First-principles data

A neutral antimony antisite on the selenium site (next to 3 Sb) in BiSb3Se3Te3 (Cm, monoclinic) (periodic cell with 30 atoms) was studied in PBEsol+D3(BJ) (remark: doubtful), where its net spin magnetization integrated over the cell equals 0.001 μ_B and its largest local magnetic moment (spin contribution) equals 0.000 μ_B.
Within PET-OMAD-S (machine-learned potential), a (110) slab of zinc-blende InP (F-43m, cubic) (8.4 Å thick) is found to have a surface energy per unit area of 0.69 J/m². In the lab, the (110) surface of InP (F-43m) shows a surface energy of 0.86 J/m² ((110) face, fracture surface energy).
TiNbSi4 (F222, orthorhombic) was studied in DFT (PBEsol), where its lattice parameter a equals 4.778 Å, its lattice constant b equals 8.244 Å, its cell length c equals 8.584 Å, its ρ equals 4.972 g/cm³, its nearest-neighbor distance averaged over all atoms equals 2.535 Å and its shortest interatomic distance d_min equals 2.519 Å.
MoSeTe (P21/m, monoclinic) was studied in PBE+D3(BJ), where its volume equals 22.2 A^3/atom.
Within DFT-LDA, Hf3TiSi2C6 (P31m) is found to have a formation enthalpy of -0.17 eV per atom.
Within DFT-LDA, a phosphorus substitutional on oxygen (next to 1 Hf and 1 Ta) in Ba2HfTaO6 (P4/mmm, tetragonal) (1/18 substitution) is found to have a mean density of states in a window of roughly ±0.4 eV centred on E_F of 0.160 states/eV per atom.
ordered Zr0.5Ti0.5C (Pmmn, orthorhombic) was studied in r2SCAN meta-GGA, where its mean density of states in a window of roughly ±0.2 eV centred on E_F equals 0.131 states/eV per atom.
A (110) film of Cu (about 9 Å thick) was studied in DFT-LDA, where its E_vac − E_F equals 4.71 eV.